Simulation summary

Calculations on Al2GaBN4 in I-4 (under 8 GPa pressure) with GGA-PBEsol yield a min. optical phonon freq. at Γ (imag. as negative) of 286.3 cm-1, a mean phonon thermal conductivity κ_ph at a temperature of 300 K of 84.53 W/m·K, a lattice thermal conductivity κ_⊥ (normal to c) at 300 K of 87.67 W/m·K, a c-axis phonon thermal conductivity κ_ph at T = 300 K of 78.26 W/m·K and a direction-averaged lattice contribution to the thermal conductivity at 300 K with every element isotopically pure of 90.56 W/m·K.